DFT results

Formula, System, Method, Remark, Result
(0001) surface of AlN with three fluorine atoms for every four outermost aluminum atoms, "surface Al atom (bonded to F and 3 N; 1.7 Å below the adsorbate-free surface's top heavy atom; one of 3 alike) beside intact adsorbed aniline, adsorbed at an areal density of 1.00/nm²", HSE06 ΔSCF on r2SCAN+rVV10 geometries, "its lab check passed, but had no case like this; the slab has an unscreened polarization field; the slab's own field lowers the top's lines by roughly 0.55 eV against the substrate's; its calibration, in a metal, may not carry over; a bond of the surface opens", binding energy E_b of the aluminum 2p3/2 level with respect to the vacuum level of the surface without adsorbates (calibrated to one measured line) 79.73 eV
bare a-Al2O3 surface, "surface Al atom (bonded to 5 O; 2.5 Å below the adsorbate-free surface's top heavy atom) beside reacted ZnEt2 (split into C2H5Zn (on O) and C2H5 (on Al)), adsorbed at an areal density of 0.90/nm²", HSE06 ΔSCF on r2SCAN+rVV10 geometries, "its lab check passed, but had no case like this; one small patch, and a learned potential made the glass; its calibration, in a metal, may not carry over; other products may be lower", binding energy E_b of the aluminum 2p3/2 level with respect to the vacuum level of the surface without adsorbates (calibrated to one measured line) 80.49 eV
"hydroxylated monoclinic ZrO2(-111), with 4.5 bridging OH per nm²", "Al atom (in CH3AlCl; bonded to C and Cl, and to 2 O of the surface) of the adsorbed product of the step O-H* + AlMe2Cl → O-AlMeCl* + CH4, coverage 0.75 per nm²", r2SCAN ΔSCF on r2SCAN+rVV10 geometries, "its lab check passed, but had no case like this; its calibration, in a metal, may not carry over; the product may have lower forms", binding energy E_b of the aluminum 2p3/2 level with respect to the vacuum level of the surface without adsorbates (calibrated to one measured line) 78.04 eV
fluorinated monoclinic HfO2(001) surface with 7.6 bridging F atoms per nm², "Al atom (bonded to 3 Cl, and to O of the surface) of intact adsorbed AlCl3, adsorbed at an areal density of 0.95/nm²", r2SCAN ΔSCF on r2SCAN+rVV10 geometries, "its lab check passed, but had no case like this; one of several forms of this termination; the surface is metastable, as it has a lower form; its calibration, in a metal, may not carry over", binding energy E_b of the aluminum 2p3/2 level with respect to the vacuum level of the surface without adsorbates (calibrated to one measured line) 80.75 eV
"bare cubic TaN(100), distorted", "Al atom (bonded to 3 C, and to N of the surface) of intact adsorbed AlEt3, coverage 0.65 per nm²", r2SCAN ΔSCF on r2SCAN+rVV10 geometries, "its lab check passed, but had no case like this; the thin slab distorts; the surface is metastable, as it has a lower form; the slab is probably too thin, so it may be 0.4 eV off; its calibration, in a metal, may not carry over", "E_B(Al 2p3/2) (E_F = 0, calibrated to one experimental line) 73.50 eV"
"bare Si(111), with adatoms and rest atoms (2×2)", "Al atom (in C2H6Al; bonded to 2 C, and to 2 Si of the surface) of reacted AlMe3 (split into C2H6Al (on Si) and CH3 (on Si)), adsorbed at an areal density of 0.65/nm²", r2SCAN ΔSCF on r2SCAN+rVV10 geometries, "its lab check passed, but had no case like this; the real surface's full reconstruction is left out; its calibration, in a metal, may not carry over; other products may be lower", binding energy E_b of the aluminum 2p3/2 level with respect to the vacuum level of the surface without adsorbates (calibrated to one measured line) 76.88 eV
bare Al(111), "surface Al atom (bonded to 6 Al, and to C and Co of the adsorbate; 0.3 Å above the adsorbate-free surface's top heavy atom) beside the adsorbed product of the step Co(C5H5)(CO)* → Co(C5H5)* + CO* (earlier: CoCp(CO)2 dissociates at its bond to CO), coverage 0.91 per nm²", PBEsol ΔSCF on r2SCAN+rVV10 geometries, "its lab check passed, but had no case like this; the product may have lower forms", "E_B(Al 2p3/2) (E_F = 0, calibrated to one experimental line) 72.81 eV; Al 2p3/2 binding energy shift relative to the substrate peak 0.17 eV"
α-cristobalite SiO2(101) slab with a surface Cl density of 4.9 atoms/nm², "Al atom (in CH3AlCl; bonded to C and Cl, and to 2 Cl of the surface) of reacted AlMe2Cl (split into CH3AlCl2 (with Cl from the slab, on Cl) and CH3 (on Si)), adsorbed at an areal density of 0.61/nm²", PBEsol ΔSCF on r2SCAN+rVV10 geometries, "its lab check passed, but had no case like this; its calibration, in a metal, may not carry over; other products may be lower", binding energy E_b of the aluminum 2p3/2 level with respect to the vacuum level of the surface without adsorbates (calibrated to one measured line) 80.02 eV
bare NiAl(110), "surface Al atom (bonded to 6 Ni and 2 Al, and to O of the adsorbate; 0.2 Å above the adsorbate-free surface's top heavy atom) beside intact adsorbed WOCl4, coverage 1.08 per nm²", RPBE ΔSCF on r2SCAN+rVV10 geometries, "its lab check passed, but had no case like this; partly dissociated, with a bond stretched by over 18%; its calibration, in a metal, may not carry over", "E_B(Al 2p3/2) (E_F = 0, calibrated to one experimental line) 72.91 eV"
clean RuAl(110), "surface Al atom (bonded to 6 Ru and 2 Al, and to C and Pt of the adsorbate; 0.2 Å above the adsorbate-free surface's top heavy atom) beside intact adsorbed Pt(MeCp)Me3, adsorbed at an areal density of 1.00/nm²", PBEsol ΔSCF on r2SCAN+rVV10 geometries, "its lab check passed, but had no case like this; partly dissociated, with a bond stretched by over 18%; its calibration, in a metal, may not carry over; at best metastable, as a reacted form is lower", "E_B(Al 2p3/2) (E_F = 0, calibrated to one experimental line) 72.50 eV"